| compound | system | method | remark | result |
|---|---|---|---|---|
| aqueous conversion of [In(HO2)(H2O)5]²⁺ (octahedral, singlet, ligand bound by 1 O, protonated at O) to [In(HO2)(H2O)6]²⁺ (capped octahedral, singlet, ligand bound by 1 O, protonated at O) | balanced by liquid water; ligand, in any protonation state: peroxide | ωB97M-V/SMD//B3LYP-D4 with 12 explicit outer waters and a learned potential's vibrations | not checked against measurements; unsure by about 10 kJ/mol | standard Gibbs energy change at 25 °C 15.0 kJ mol⁻¹ |
| O-vacancy defect in amorphous InGaZnO4 | realization no. 7 of the 168-atom cell, electron chemical potential at the CBM, atomic reference ½O2 | DD-PBE0 | a learned potential made the glass; not checked against measurements; corrected for the glass's own relaxation | E_f + Em (lowest formation energy, long-range migration barrier), q = +2 4.21 eV |
| (121) TB in NiSi (MnP structure) | - | PBEsol + Landauer transport | the same calculation in r2SCAN missed its lab check on pure metals' clean boundaries | RA 1.62 fΩ m²; mean probability of electron backscattering at the interface 49.4 %; area-normalised Landauer conductance, G/A 0.3048 ×10¹⁵ S/m² |
| a-SiOCN (11 at.% H, Si40O40N18C10H14 supercell) | reaction Si-N + NH3 → Si-NH2 + H-N of one molecule with one Si-N bond, one representative 1.73 Å bond forming Si–N–Si angles of 116° and 118°, with 2 O, 1 N and 1 C ligands on the attacked Si and 3 Si on the leaving N | transition-state theory on r2SCAN+rVV10 | not checked against measurements; the glass is a bond-switching model; may be several orders of magnitude too high; the attacked bond doesn't fully break; a higher saddle may lie on the way; no tunnelling or back reaction | log₁₀ k (k in s⁻¹, from the reactant complex, 25 °C) -36.0; log10 per-bond rate (s⁻¹, equilibrated with 1 bar of gas, 25 °C) -36.0 |
| amorphous In-Ga-Zn-O (In:Ga:Zn = 3:1:2) | O atom (bonded to 2 In and 1 Ga; 3.17 Å from the defect) at an O vacancy holding one H (charge +1; as H on metal; the missing O was bonded to 3 In; nearest metals In at 2.0 Å, In at 2.0 Å, In at 2.2 Å, Ga at 3.5 Å and Zn at 3.7 Å) | HSE06 on r2SCAN geometries | such values missed their lab check; a learned potential made the glass | ¹⁷O NMR quadrupolar coupling parameter C_Q 5.13 MHz |
| amorphous In-Ga-Zn-O (In:Ga:Zn = 1:1:2) | Zn atom (bonded to 4 O; 2.87 Å from the defect) at interstitial H (charge -1; as H on metal; nearest metals Zn at 1.7 Å, Zn at 1.8 Å, Ga at 2.2 Å, Zn at 2.9 Å and Zn at 3.1 Å) | DFT (r2SCAN) | such values missed their lab check; a learned potential made the glass; usually not the lowest form at this charge; includes a lasting rearrangement of the glass; the sign means little, as η is near 1 | nuclear quadrupole coupling constant C_Q of ⁶⁷Zn -21.8 MHz; quadrupolar asymmetry parameter ηQ 0.99 |
| oxygen vacancy with 2 incorporated fluorine atoms near the interface of amorphous Al2O3 on amorphous InGaZnO4 | d_int = 6.6 Å (in a-InGaZnO4, from interface #2) | DFT (r2SCAN) | one site in one model; a lower structure may be missing; not checked against measurements | EB (bound if positive) relative to 2 separate interstitial F atoms at 6.3 Å in a-InGaZnO4, for EF = E_VBM(a-InGaZnO4) 0.31 eV; binding energy, positive = bound, referenced to 2 separate F interstitial atoms 6.3 Å into the amorphous InGaZnO4, at EF = E_mid(a-InGaZnO4) 1.86 eV |
| TiSi(210) surface reaction C2H2* → CHC* + H* (Si-terminated slab, cell edges b < c < a) | - | r2SCAN+rVV10//rev-vdW-DF2 | the same calculation in rev-vdW-DF2 missed its lab check | activation energy (Ea) relative to the adsorbed reactant state 1.46 eV; transition-state energy referenced to the vapour-phase reactant -1.27 eV |